* Tl-doped 4H-SiC (P6₃mc, 1.56% of C sites substituted, 7.6×10²⁰ cm⁻³), neutral impurity under periodic boundary conditions, hexagonal-layer site surrounded by 4 Si, site-symmetry group 3m, cell held at the undoped r2SCAN lattice, without spin-orbit coupling: LAK on r2SCAN geometries (remark: not checked against measurements; another form is close in energy, and other methods may prefer it) calculated mean energy of the lowest minority-spin impurity band in the gap above the valence band edge 1.44 eV, calculated bottom of the lowest minority-spin impurity band in the gap, above the valence band edge 1.40 eV, calculated top of the lowest minority-spin impurity-derived gap band above Ev 1.47 eV, occupancy of the lowest minority-spin impurity band in the band gap 100 %, fraction on Tl of the lowest minority-spin impurity band in the gap 31 %, neighbor-atom character around Tl of the lowest in-gap impurity band in the minority-spin channel 27 %
* Tl-substituted 3C-SiC (F-43m) at a doping level of 1.5×10²¹ atoms/cm³ (3.12% of C lattice positions), neutral dopants on a regular lattice, r2SCAN cell of the dopant-free crystal, SOC off: DFT (r2SCAN) (remark: not checked against measurements) calculated mean energy of the lowest minority-spin impurity band in the gap above the valence band edge 1.62 eV, calculated bottom of the lowest minority-spin impurity band in the gap, above the valence band edge 1.48 eV, calculated top of the lowest minority-spin impurity-derived gap band above Ev 1.97 eV, occupancy of the lowest minority-spin impurity band in the band gap 98 %, fraction on Tl of the lowest minority-spin impurity band in the gap 29 %, neighbor-atom character around Tl of the lowest in-gap impurity band in the minority-spin channel 26 %
* cubic BN (F-43m) with Ge at 6.25% of the N positions and a dopant density of 5.3 × 10²¹ /cm³, periodic dopant array, charge state q = 0, cell fixed to the undoped r2SCAN lattice, local symmetry -43m, no SOC: HSE06 on r2SCAN geometries (remark: not checked against measurements; another form is close in energy, and other methods may prefer it; its carriers are neither clearly free nor bound; the valence band edge is ill-defined) calculated mean energy of the lowest minority-spin impurity band in the gap above the valence band edge 2.10 eV, calculated bottom of the lowest minority-spin impurity band in the gap, above the valence band edge 1.78 eV, calculated top of the lowest minority-spin impurity-derived gap band above Ev 2.85 eV, occupancy of the lowest minority-spin impurity band in the band gap 89 %, fraction on Ge of the lowest minority-spin impurity band in the gap 36 %, neighbor-atom character around Ge of the lowest in-gap impurity band in the minority-spin channel 30 %
* heavily doped Si (Fd-3m) with Cd substituting for 0.781% of the host atoms (3.9×10²⁰ cm⁻³), neutral dopants on a regular lattice, r2SCAN cell of the dopant-free crystal, SOC off: LAK on r2SCAN geometries (remark: not checked against measurements; its carriers are neither clearly free nor bound; the valence band edge is ill-defined) calculated mean energy of the lowest minority-spin impurity band in the gap above the valence band edge 0.08 eV, calculated bottom of the lowest minority-spin impurity band in the gap, above the valence band edge -0.04 eV, calculated top of the lowest minority-spin impurity-derived gap band above Ev 0.57 eV, occupancy of the lowest minority-spin impurity band in the band gap 90 %, fraction on Cd of the lowest minority-spin impurity band in the gap 21 %, neighbor-atom character around Cd of the lowest in-gap impurity band in the minority-spin channel 35 %